Calculated properties

Mn5Na5P4N (P4/n) by r2SCAN meta-GGA => largest atomic moment 3.74 μB, magnetisation 0.00 T
half-Heusler PdMnTe by r²SCAN+rVV10 => largest atomic moment 4.34 μB, magnetisation 0.00 T, size of the spin polarisation at Fermi level 0.0 %, lead of parallel spins over the best other order -16 meV per magnetic atom
Ir5Fe2Sc (I4/mmm) by DFT (PBE) => largest atomic moment 2.42 μB, magnetisation 0.00 T, size of the spin polarisation at Fermi level 0.0 %, lead of parallel spins over the best other order -89 meV per magnetic atom
Cs3NiO2(O2)2 (P-1) by r²SCAN+U => largest atomic moment 0.79 μB, magnetisation 0.00 T, lead of parallel spins over the best other order -4 meV per magnetic atom
PbNiO3 (lead nickelate) (Pnma) by r2SCAN meta-GGA => largest atomic moment 1.53 μB, magnetisation 0.00 T, size of the spin polarisation at Fermi level 0.0 %, lead of parallel spins over the best other order -83 meV per magnetic atom
GdCl3 (gadolinium chloride) (P6_3/mmc) by r2SCAN meta-GGA => largest atomic moment 6.97 μB, magnetisation 0.90 T, lead of parallel spins over the best other order 0.0 meV per magnetic atom [expt.: GdCl3 (P63/m): saturation magnetisation = 0.845 T (extrapolated to 0 K)]
SnInCo2Fe2Ti2 (R-3m) by r2SCAN meta-GGA => largest atomic moment 2.02 μB, magnetisation 0.00 T, size of the spin polarisation at Fermi level 0.0 %, lead of parallel spins over the best other order -83 meV per magnetic atom
FeMnSc2C2 (P-42m) by r2SCAN meta-GGA => largest atomic moment 2.68 μB, magnetisation 0.00 T, size of the spin polarisation at Fermi level 0.0 %, lead of parallel spins over the best other order -285.1 meV per magnetic atom